Crystal, Symmetry, System, Theory, Remark, Result
AlN(0001) with 75% of the surface Al atoms terminated by OH and 25% by H2O, -, "etch step *Al + *OH + HF(g) → *Al-F + H2O(g) (HF turning OH into H2O), surface unit cell of 1.00 nm²", RPBE//r²SCAN+rVV10, "not checked against measurements; other bonds change too; the polar slab has an unscreened field; the surface is metastable, as it has a lower form", initial-state adsorption energy E_ads (negative values indicate binding) -0.47 eV
nickel monosilicide, "Pnma, No. 62", "(001) slab, outer planes as cut: Si/Si/Ni/Ni at depths of 0.0/0.9/1.5/2.2 Å, axes: 5.2 × 3.4 × 5.6 Å", RPBE//rev-vdW-DF2, not checked against measurements, specific surface energy (at mid-range chemical potentials) 1.70 J m-2